[DD-PBE0 on HSE06 geometries] diamond (C), substitutional Au atom, charge +2, spin 1/2, about C3v symmetry, nucleus: Au with 7 C at 1.89 to 2.54 Å, part of the defect, 1.89 Å from the atom with the most spin (remark: transition-metal guests' couplings missed their lab check; the orbital term is left out, and may be large): isotropic HFCC of gold-197 = -31.4 MHz, ¹⁹⁷Au hyperfine anisotropy parameter (A∥ − a_iso)/2 = 38.7 MHz
[hybrid DFT (HSE06)] Si, defect pair of a substitutional Se atom and a substitutional Au atom, charge +1, spin 1, about C3v symmetry, nucleus: Au with 3 Si at 2.40 Å and 1 Se at 2.74 Å, part of the defect and with the most spin (remark: transition-metal guests' couplings missed their lab check; the ground state is unsure; the orbital term is left out, and may be large): isotropic HFCC of gold-197 = -54.5 MHz, ¹⁹⁷Au hyperfine anisotropy parameter (A∥ − a_iso)/2 = -11.4 MHz